First-principles data

Crystal; Space group; Theory; Formation energy [eV per atom]
PbTiHf2; I4/mmm, tetragonal; r²SCAN; -0.10
TlAs4O6Br; P6/mmm, hexagonal; rev-vdW-DF2; -1.20